{"compound": "InPd2Sr(11-20) surface", "space_group": "No. 194", "system": "t_film = 9.2 Å", "method": "PET-OMat-S (machine-learned potential)", "surface formation energy [J/m2]": 0.78}
{"compound": "Pd4Pt4Zn(110) surface", "space_group": "No. 139", "system": "t_film = 11.6 Å", "method": "DFT-r2SCAN", "surface formation energy [J/m2]": 1.76}
{"compound": "HfOTi2(100) surface", "space_group": "No. 65", "system": "t_film = 6.9 Å", "method": "DFT-PBEsol", "surface formation energy [J/m2]": 2.08}
{"compound": "ordered Ti2Ge0.5Si0.5(101) surface", "space_group": "No. 124", "system": "t_film = 9.6 Å", "method": "MACE-MPA-0 (machine-learned potential)", "surface formation energy [J/m2]": 1.82}
{"compound": "HfNbTa(100) surface", "space_group": "No. 107", "system": "t_film = 5.0 Å", "method": "DFT-HSE06", "remark": "doubtful: it includes the strain energy of another functional's geometry", "surface formation energy [J/m2]": 2.08}
{"compound": "Mo3Ta3V2(010) surface", "space_group": "No. 71", "system": "t_film = 9.0 Å", "method": "r2SCAN+SOC", "remark": "doubtful: it includes the strain energy of another functional's geometry", "surface formation energy [J/m2]": 2.79}
{"compound": "Ga2In3PSb4(11-20) surface", "space_group": "No. 160", "system": "t_film = 8.8 Å", "method": "r2SCAN+D3(BJ)-ATM+SOC", "remark": "doubtful: it includes the strain energy of another functional's geometry", "surface formation energy [J/m2]": 0.46}
{"compound": "AgZn4", "space_group": "C2/m", "system": "(001) surface, 16.5 Å film", "method": "DFT-PBEsol", "surface formation energy [J/m2]": 1.04}
{"compound": "AuBi2Cu3Sn2(11-20) surface", "space_group": "No. 156", "system": "t_film = 8.6 Å", "method": "PET-OMat-S (machine-learned potential)", "surface formation energy [J/m2]": 0.60}
{"compound": "ScCu4P2", "space_group": "R-3m", "system": "(11-20) surface, 7.8 Å film", "method": "DFT (LDA)", "remark": "doubtful: it includes the strain energy of another functional's geometry", "surface formation energy [J/m2]": 1.64}
{"compound": "MgLa2Al", "space_group": "Fm-3m", "system": "(110) surface, 13.5 Å film", "method": "r2SCAN+SOC", "surface formation energy [J/m2]": 0.90}
{"compound": "Ni2P3Ti4(010) surface", "space_group": "No. 38", "system": "t_film = 21.4 Å", "method": "DFT-HSE06", "remark": "doubtful: it includes the strain energy of another functional's geometry", "surface formation energy [J/m2]": 2.30}
{"compound": "B4ScV(11-20) surface", "space_group": "No. 191", "system": "t_film = 9.1 Å", "method": "OFR2", "remark": "doubtful: it includes the strain energy of another functional's geometry", "surface formation energy [J/m2]": 3.27}
{"compound": "AgCu2Al", "space_group": "Pmmn", "system": "(100) surface, 12.9 Å film", "method": "DFT-HSE06", "remark": "doubtful: it includes the strain energy of another functional's geometry", "surface formation energy [J/m2]": 1.20}
{"compound": "AgGaSe3Zn(010) surface", "space_group": "No. 8", "system": "t_film = 4.0 Å", "method": "DFT-HSE06", "surface formation energy [J/m2]": 0.22}
{"compound": "Sr3AuIn3Ge2", "space_group": "P-62m", "system": "(10-10) surface, 19.6 Å film", "method": "vdW-DF3-opt2", "remark": "doubtful: it includes the strain energy of another functional's geometry", "surface formation energy [J/m2]": 0.84}
{"compound": "Ir5Pt(010) surface", "space_group": "No. 65", "system": "t_film = 5.8 Å", "method": "DFT-PBEsol", "surface formation energy [J/m2]": 3.43}
{"compound": "SeTi3(010) surface", "space_group": "No. 63", "system": "t_film = 9.4 Å", "method": "DFT-HSE06", "remark": "doubtful: it includes the strain energy of another functional's geometry", "surface formation energy [J/m2]": 2.17}
{"compound": "AlMg4Sc5(110) surface", "space_group": "No. 123", "system": "t_film = 5.0 Å", "method": "DFT-PBEsol", "surface formation energy [J/m2]": 1.17}
{"compound": "NaFeGe2O6", "space_group": "C2/c", "system": "(110) surface, 13.1 Å film", "method": "DFT-r2SCAN", "remark": "not the ground state", "surface formation energy [J/m2]": 0.68}
{"compound": "Ba2I2MgS2(100) surface", "space_group": "No. 139", "system": "t_film = 7.4 Å", "method": "PET-MAD-S 1.6 (machine-learned potential)", "surface formation energy [J/m2]": 0.53}
{"compound": "ZrNb2C3", "space_group": "Immm", "system": "(010) surface, 9.0 Å film", "method": "DFT-r2SCAN", "surface formation energy [J/m2]": 1.49}
{"compound": "Pt5Ta(100) surface", "space_group": "No. 12", "system": "t_film = 12.6 Å", "method": "SevenNet-0 (machine-learned potential)", "surface formation energy [J/m2]": 1.42}
{"compound": "InTa3(110) surface", "space_group": "No. 123", "system": "t_film = 12.1 Å", "method": "SG4", "surface formation energy [J/m2]": 2.21}